Computed values

SiN(C(CH3)(NCH3))(CH3) adsorbed on Co(0001) by optB88-vdW//rev-vdW-DF2 (remark: the same calculation in rev-vdW-DF2 missed its lab check) => E_f (vs. CH4(g), NH3(g), SiH4(g), H2(g)) 2.53 eV
(CH3)3CNH on the mixed hafnium/nitrogen-terminated HfN (100) surface by r2SCAN+rVV10//rev-vdW-DF2 (remark: the same calculation in rev-vdW-DF2 missed its lab check; the program warned about an electronic state) => E_form (ref. CH4(g), NH3(g), H2(g)) 1.32 eV